DFT results

compound & symmetry & theory & remark & bulk elastic modulus [GPa] & measured \\
\hline
PbSiS4 & I-4, tetragonal & DFT (PBEsol) & - & 16 & - \\
BaHgO2 & R-3m & DFT (PBE) & - & 50 & - \\
ordered AlAs$_{0.5}$Sb$_{0.5}$ & R3m, #160 & DFT (PBE) & - & 56 & - \\
half-Heusler TaFeSb & - & r2SCAN meta-GGA & - & 189 & - \\
NbAsP & Cm & SevenNet-0 (machine-learned potential) & - & 119 & - \\
MnCoPt$_{2}$ & Pmmm, #47 & MACE-MPA-0 (machine-learned potential) & - & 205 & - \\
FeGe$_{2}$SeTe$_{2}$ & P3m1, #156 & MACE-MPA-0 (machine-learned potential) & not the ground state & 41 & - \\
Cs$_{2}$LiLaF$_{6}$ & Fm$\bar{3}$m, #225 & DFT (PBEsol) & - & 35 & - \\
ordered InP$_{0.5}$Sb$_{0.5}$ & P3m1, #156 & PET-MAD-S 1.6 (machine-learned potential) & - & 51 & - \\
RbAgS & I4/mmm, #139 & SevenNet-0+D3(BJ) (machine-learned potential) & - & 11 & - \\
ordered In$_{0.5}$Ga$_{0.5}$S & P$\bar{6}$m2, #187 & PBE+D3(BJ) & - & 31 & - \\
beta-HgS & F-43m & r2SCAN meta-GGA & - & 58 & HgS (phase not stated): bulk modulus = 68.6 GPa \\
Ge$_{5}$Si$_{7}$ & Pmm2, #25 & PET-OMAD-S (machine-learned potential) & - & 79 & - \\
CuIn$_{4}$GaS$_{8}$ & F$\bar{4}$3m, #216 & DFT-LDA & - & 85 & - \\
skutterudite rhodium triantimonide & - & DFT (PBE) & - & 89 & bulk modulus = 95 GPa (skutterudite) \\
Be5CoO6 & Cm & MACE-MPA-0 (machine-learned potential) & not the ground state & 165 & - \\
fluorite-type AuGa$_{2}$ & - & DFT (PBEsol) & - & 87 & - \\
TiSnS$_{4}$ & P$\bar{3}$m1, #164 & PBE+D3(BJ) & - & 40 & - \\
Sc$_{3}$C$_{2}$Cl & P$\bar{3}$m1, #164 & SevenNet-0 (machine-learned potential) & - & 116 & - \\
RbSrFe$_{4}$As$_{4}$ & C2/m, #12 & SevenNet-l3i5 (machine-learned potential) & - & 61 & - \\
PtNi$_{3}$Pb$_{2}$Si$_{2}$ & Pm, #6 & SevenNet-l3i5 (machine-learned potential) & - & 85 & - \\
Al$_{3}$P$_{2}$As & Imm2, #44 & PET-MAD-S 1.6 (machine-learned potential) & - & 75 & - \\
LaYTi$_{2}$O$_{6}$ & P4/mmm, #123 & MACE-MPA-0 (machine-learned potential) & - & 210 & - \\
LiFe2ZnAs2 & P4mm & MACE-MPA-0 (machine-learned potential) & - & 91 & - \\